Computed values

Task: estimate the HSE06 result for interstitial H near the interface of GeO2 on Ge(001) (0.1 Å into the Ge from interface 2, bonded to 1 O at charge +1, bonded to 1 O at charge -1) (remark: one site in one model; one charge is only metastable; the H stays a proton, with its electrons on the stack's own atoms; this method missed its lab check).
Answer: ε(+1/0) − E_VBM, Ge 0.92 eV, (+1/0) charge transition level below the CBM of Ge -0.26 eV, trap energy E_T − E_V for the +1/0 transition, with respect to the a-GeO2 valence band 4.09 eV and (+1/0) charge transition level below the CBM of amorphous GeO2 1.10 eV

Q: What does PBEsol ΔSCF on r²SCAN+rVV10 geometries give for a Ta atom (in Cl3H2NTa; bonded to N and 3 Cl, and to N of the surface) of the adsorbed product of the step N-TaCl4* + NH2 → N-TaCl3(NH2)* + Cl (earlier: TaCl5 binds at N-H and loses Cl as HCl) on θ-TaN(0001), with a full layer of NH in the places of the next N (surface coverage 1.12 nm⁻²) (remark: not checked against measurements; an idealized termination; the slab is probably too thin, so it may be 0.4 eV off; the product may have lower forms; less sure for a transition metal in a compound)?
A: The shift in Ta 4f7/2 core ionisation energy (binding energy plus adsorbate-free surface work function) relative to tantalum attached to 5 Cl in TaCl5 gas is -6.09 eV.

Task: estimate the PBEsol ΔSCF on r²SCAN geometries result for Cu(Ga)-As(Ga) in GaAs (gallium arsenide) (charge 0, atom: As with 1 Cu at 2.36 Å and 3 Ga at 2.41 to 2.42 Å, 2.4 Å from the defect) (remark: such values missed their lab check; one k-point can split like atoms by about 0.3 eV).
Answer: As 3d core-level binding energy shift from the defect-free crystal -0.43 eV

Task: estimate the HISS result for S on C's site next to interstitial N in 4H-SiC (P63mc) (on the hexagonal site of C, net spin 1 μB at charge 0 and 0 μB at charge -1, in a metastable form at charge 0) (remark: one charge is never the lowest (negative U); such values missed their lab check).
Answer: emission linewidth at 0 K for electron capture by the 0 charge state 0.56 eV and full width at half maximum of the emission band at 0 K for hole capture at charge -1 0.42 eV

Task: estimate the optB86b-vdW on r²SCAN geometries result for vacancy-mediated Mn diffusion in Al3Ni2 (P-3m1) (substitutional on the Ni site, paired with V_Ni) (remark: the same calculation in r2SCAN missed its lab check; the whole cell distorts, so it may depend on the cell's size).
Answer: activation energy for diffusion with a frozen-in vacancy concentration 2.22 eV

Q: What does RPBE//rev-vdW-DF2 give for CCHC adsorbed on Ir(211) with an O precoverage of 5.5 nm⁻² (lateral cell area: 1.09 nm²) (remark: the same calculation in rev-vdW-DF2 missed its lab check on clean surfaces)?
A: The formation energy relative to CH4(g) and H2(g) is 4.91 eV and the change in E_ads with respect to the pristine surface (positive = less strongly bound) is 0.62 eV.

Q: What does r²SCAN with a full core hole give for an O atom (neighbours Ga at 1.84 Å (which has 4 O), In at 2.10 Å (5 O), In at 2.11 Å (5 O)) in a-InGaO (In:Ga = 2:1) (pristine structure from quench run 8, 1 eV line broadening, absolute energy scale set by the measured peak of ZnO) (remark: such values missed their lab check; a learned potential made the glass)?
A: The X-ray absorption onset E_onset at the O K edge (0.25 Mb criterion) is 532.14 eV, the O K-edge XAS intensity-weighted average energy (IWAE, 528–548 eV) is 538.37 eV, the X-ray absorption peak energy E_p (O K edge, 1st of 2 peaks) is 533.9 eV and the absorption peak position E_peak at the O K edge (peak 2 of 2) is 535.6 eV.

Task: estimate the RPBE//rev-vdW-DF2 result for CH3 adsorbed on Al-terminated NiAl(100) (remark: the same calculation in rev-vdW-DF2 missed its lab check).
Answer: E_ad (negative = bound) -2.31 eV and formation energy relative to CH4(g) and H2(g) 0.06 eV